RPBE predicts that B diffusion along the coincidence interface of Cu(111) with bcc Ta(110) (14:10 interface supercell, azimuthal rotation 10.2°, misfit strain of 3.1% and -2.7% taken up by Ta) (remark: the same calculation in r2SCAN missed its lab check; an idealized interface) has a relative stability of substitutional B (energy above the lowest-energy B state there) of 1.10 eV and a ΔE(B_i) relative to the most stable B state there of 0.00 eV.